Compound	System	Theory	Remark	Adsorption energy before reaction, E(adsorbed) − E(separated) [eV]	Reaction energy with both reactants and products at infinite separation [eV]	Reaction energy ΔE, separated reactants → separated products, at the most favorable site found [eV]	Energy change from separated reactants to products still adsorbed on the surface [eV]	Energy cost of desorbing the gaseous product from the surface [eV]
silanol-terminated SiO2(101) in the α-cristobalite structure, αOH = 4.9 OH/nm² (single silanols only)	reaction O-H* + HfBr4 → O-HfBr3* + HBr (first ligand exchange), lateral cell area of 1.63 nm²	rev-vdW-DF2//r2SCAN+rVV10	not checked against measurements	-0.83	-0.41	-0.49	-0.64	0.24